Simulation summary

Calculations on the Li3Cl2I (110) surface (I4/mmm, No. 139) (d_slab = 5.5 Å) with PET-OMAD-S (machine-learned potential) yield a specific surface energy of 0.0 J/m2.
With DFT-PBEsol, we obtain for Sb_Se (next to 2 Ta and 1 Zr) in a sheet of HfZrTaSe6 (1 in every 18 substituted) a substitution energy E_sub of 1.8 eV.
Calculations on the PdNi (100) surface (Pmmn, No. 59) (d_slab = 6.7 Å) with EAM (force field) yield a specific surface energy of 1.8 J/m2.
With DFT-PBEsol, we obtain for Ta2WRu (P4/mmm, No. 123) a mean atomic volume of 16 Å³ per atom.
With DFT-PBEsol, we obtain for a film, in (111) orientation, of palladium (with a thickness of about 11 Å) a density of states within about 0.2 eV of the Fermi energy of 2.214 states/eV per atom.
With WC, we obtain for a film, in (0001) orientation, of tantalum digermanide (roughly 9 Å in thickness, outermost Ge sites occupied by As) a density of states within about 0.2 eV of the Fermi energy of 0.411 states/eV per atom.
With revPBE+D3(BJ), we obtain for a two-dimensional crystal of Ge4H (Cl substituted for the outermost H atoms) an ionization potential of 5.9 eV.
Calculations on SrMn2As2 (P-3m1, No. 164) with DFT-r2SCAN (remark: not the ground state) yield a total magnetic moment per atom of 1.3 μ_B/atom.
Calculations on the ordered W0.5Mo0.5 (010) surface (Cmmm, No. 65) (d_slab = 9.0 Å) with DFT (LDA) yield a work function of 5.0 eV.
With SevenNet-0 (machine-learned potential), we obtain for Br substituting for S (next to 3 Mo) in WMoS2Te2 (P3m1) (1 in 8) (remark: doubtful: it includes the strain energy of another functional's geometry) a substitution energy E_sub of 0.4 eV.
Calculations on ScSbSe2Te (R3m, No. 160) with PET-OMAD-S+D3(BJ) (machine-learned potential) yield a shear modulus (VRH average) of 28.90 GPa, a VRH-averaged elastic modulus E of 72.78 GPa, an elastic tensor component C11 of 86.25 GPa, an elastic tensor component C12 of 24.93 GPa, an elastic tensor component C13 of 35.10 GPa and an elastic tensor component C33 of 92.15 GPa.
Calculations on the RhRu2 (10-10) surface (P-3m1, No. 164) (d_slab = 11.7 Å) with DFT (LDA) yield a density of states within about 0.2 eV of the Fermi energy of 1.220 states/eV per atom.
Calculations on a two-dimensional crystal of ScSbSeTe2 (R3m, No. 160) (1 layer thick) with DFT (LDA) yield a computed minimum vertical band gap of 1.064 eV.
Calculations on a film, in (001) orientation, of Co2GaAs (about 9 Å thick, orientation given in the ordered crystal's axes, with iron in place of the outermost cobalt) with DFT-PBEsol yield a total magnetic moment per atom of 0.3 μ_B/atom.
With MACE-MPA-0+D3(BJ) (machine-learned potential), we obtain for Br substituting for Te (site 1 of 2) in WMo3Se6Te2 (P3m1) (1 in 6) a substitution energy E_sub of -0.2 eV.
Calculations on the rubidium auride (110) surface (Pm-3m, No. 221) (d_slab = 8.9 Å) with HSE06@PBE yield an ionization potential of 3.9 eV.
Calculations on C_N (site 4 of 4) in alpha-silicon nitride (1 in every 16 substituted) with DFT-PBEsol yield a max. atomic spin moment ms of 0.379 μ_B.
Calculations on the CaAg (001) surface (Cmcm, No. 63) (d_slab = 18.3 Å) with DFT-PBEsol yield a specific surface energy of 0.8 J/m2.
With RPBE, we obtain for a neutral S vacancy (next to 5 Bi and 1 Sb) in a sheet of Bi3SbS3Te3 (20-atom cell) (remark: doubtful) an ionization potential of 4.7 eV.
With MACE-MPA-0 (machine-learned potential), we obtain for β-GaAlO3 (C2/m, No. 12) a mean atomic volume of 10 Å³ per atom.
With DFT-PBE, we obtain for Li2MgAg4Zn (C2/m, No. 12) a mean atomic volume of 17 Å³ per atom.
Calculations on Co2PtPd (Cmmm, No. 65) with DFT-PBE yield a density of states within about 0.4 eV of the Fermi energy of 1.237 states/eV per atom, a spin polarisation in the vicinity of the Fermi level of -67.54 % and a max. atomic spin moment ms of 1.918 μ_B.
Calculations on Y4O3S3 (Pm, No. 6) with DFT-PBEsol yield an effective mass of electrons of 0.96 m0.
With r2SCAN+D3(BJ), we obtain for a sheet of AsPTe3 (C2/m) (1 layer) a computed minimum vertical band gap of 0.857 eV.
Calculations on V_H⁰ in ordered Zr0.5Ti0.5H (Pmmm, No. 47) (simulation box of 32 atoms) with DFT-PBEsol yield a mean radial displacement of the defect's first coordination shell (positive outward) of -0.073 Å and a largest displacement of a host atom of 0.109 Å.
With DFT-r2SCAN, we obtain for BaSrHf2O6 (Cmmm) a unit-cell parameter a of 8.249 Å, a cell parameter along the b axis of 8.290 Å and a c of 4.159 Å.
With PBE+D3(BJ), we obtain for HgSbS3 (P-1) a formation energy from the elements of -0.1 eV/atom.
Calculations on BaCu (P6_3/mmc, No. 194) with DFT-PBE yield a unit-cell parameter a of 4.494 Å, a c of 16.65 Å, a crystallographic density Dx of 4.581 g cm⁻³, a mean distance to the closest neighbouring atom of 2.965 Å and a closest atom–atom distance of 2.595 Å. When it is measured, a = 4.499, c = 16.25 Å.
Calculations on the PbZnS2 (010) surface (Cm, No. 8) (d_slab = 7.6 Å) with DFT-PBEsol (remark: doubtful: the cells may differ in a second way, such as a distortion that only some of them made, so their differences needn't come from the stated change) yield a mean distance to the closest neighbouring atom of 2.408 Å, a film thickness measured between the outermost atomic centers of 7.189 Å and a closest atom–atom distance of 2.229 Å.
With PW91, we obtain for a two-dimensional crystal of Mo2NbReS8 a computed band gap of 1.6 eV.
Calculations on P_Al⁰ (next to 3 As and 1 P) in Al3PAs2 (P3m1, No. 156) (+1.2% equibiaxial strain in (0001) ∥ cubic {111}, supercell size: 24 atoms) with LAK yield a computed HOMO-LUMO gap of 0.000 eV.
With WC, we obtain for LiCoAs (P4/nmm, No. 129) a computed band gap of 0.0 eV.